Au4In2Sb (P21/m, #11) | HSE06 hybrid DFT | density of states within about 0.4 eV of the Fermi energy: 0.352 states/eV per atom
PdAu2Zn6 (C2/m, #12), (1 0 0) surface plane, thickness t = 8.3 Å | BLYP (remark: doubtful) | density of states within about 0.2 eV of the Fermi energy: 0.372 states/eV per atom